Calculated properties

BaSrCuO2Te [P4mm], 1 + 1 superlattice
functional: MACE-MPA-0 (machine-learned potential)
average volume per atom: 21 Å3/atom

PtAu [P4/mmm], 3/3 superlattice
functional: EAM (force field)
average volume per atom: 16 Å3/atom

ZrSnS2Se2 [P3m1]
functional: rev-vdW-DF2
average volume per atom: 25 Å3/atom

ZrNbHfCN2 [Pmmn], 2 + 2 superlattice
functional: PBE
average volume per atom: 12 Å3/atom

Y2TaNbO8 [P2], 1/1 superlattice
functional: MACE-MPA-0 (machine-learned potential)
average volume per atom: 13 Å3/atom

Mo2W2S4Se3Te [Pm], 2/2 superlattice
functional: GFN1-xTB (tight binding)
remark: doubtful: it relaxed to a cell whose proportions differ from the given one's by over 8%
average volume per atom: 18 Å3/atom

MgCuO2 [P-6m2]
functional: SevenNet-0 (machine-learned potential)
average volume per atom: 11 Å3/atom

Eu2SeTe [P4/mmm]
functional: PET-OMat-S (machine-learned potential)
average volume per atom: 32 Å3/atom

MoSeTe [P-6m2]
functional: PBE+D3(BJ)
average volume per atom: 22 Å3/atom

In4AlGaSb6 [P3m1], 1 + 1 superlattice
functional: PBE
average volume per atom: 34 Å3/atom

Mn2Co2SbAs [P-4m2], 1/1 superlattice
functional: PET-OMat-S (machine-learned potential)
average volume per atom: 15 Å3/atom

V3Mn3Pb2 [P-6m2]
functional: PET-OMat-S (machine-learned potential)
average volume per atom: 15 Å3/atom